Computed values

* Cmc21 Ca3Ti2O7(100) on Cmcm Gd3NbO7(010): r2SCAN+rVV10 with HSE06 band edges (remark: 4f levels left out) valence band lineup (Ca₃Ti₂O₇ measured from Gd₃NbO₇) 0.0450 eV, conduction band lineup (Ca₃Ti₂O₇ measured from Gd₃NbO₇) -0.182 eV
* TaOs₄Al₃ intermetallic (Pmma, no. 51): DFT-r2SCAN B0 263 GPa
* 2D heterostructure HfS₂/MoSeS: r2SCAN+rVV10 with HSE06 band edges (remark: this method failed a lab check: barrier for holes) valence band lineup (MoSeS measured from HfS₂) 0.574 eV
* monoclinic ZnWO₄(010) on a hexagonal BaNiO₃(112̄0) substrate: r2SCAN+rVV10 ideal work of separation 1.14 J m⁻², minimum distance across the interface d_min 2.10 angstrom, interface dipole potential 1.15 eV
* anti-ThCr2Si2-type La₂BiO₂(101) on cubic antiperovskite K₃AuO(110): r2SCAN+rVV10 with HSE06 band edges (remark: this method failed a lab check: a barrier's change between two metals on one substrate) Schottky barrier Φn -0.0171 eV, Schottky barrier Φp 1.42 eV
* Fddd TiSi2(111) on Pnma CaSnO3(001): r2SCAN+rVV10 with HSE06 band edges (remark: this method failed a lab check: a barrier's change between two metals on one substrate) Schottky barrier Φn 0.605 eV, Schottky barrier Φp 3.60 eV
* cubic ZrN(100) on cubic NaF(100): r2SCAN+rVV10 with HSE06 band edges (remark: this method failed a lab check: a barrier's change between two metals on one substrate) Schottky barrier Φn 0.543 eV, Schottky barrier Φp 8.29 eV
* Fm-3m SrF2(111) on P21/m V2O5(001): r2SCAN+rVV10 with HSE06 band edges valence band lineup (SrF₂ measured from V₂O₅) 0.645 eV, conduction band lineup (SrF₂ measured from V₂O₅) 6.88 eV
* CsY₃ThCoNi₂C₉ (Pmn2₁, no. 31): DFT-r2SCAN average volume per atom 15.1 Å^3/atom
* Ru₂Si on top of GaP(110): r2SCAN with HSE06 band edges (remark: this method failed a lab check: a barrier's change between two contacts on one III–V crystal; this method failed a lab check: a barrier's change between two nitrides or other such compounds on Si or Ge) Schottky barrier Φn 1.36 eV, Schottky barrier Φp 0.879 eV
* Pnma TiSi(110) on Ia-3 In2O3(110): r2SCAN+rVV10 minimum distance across the interface d_min 1.66 angstrom, interface dipole potential 0.241 eV
* In0.9375Al0.0625As0.3125P0.6875/ZnTe on InAs0.5P0.5(110): HSE06 + SOC valence band lineup (In₀.₉₃₇₅Al₀.₀₆₂₅As₀.₃₁₂₅P₀.₆₈₇₅ measured from ZnTe) -0.279 eV, computed Eg(In₀.₉₃₇₅Al₀.₀₆₂₅As₀.₃₁₂₅P₀.₆₈₇₅) 0.995 eV, computed Eg(ZnTe) 2.02 eV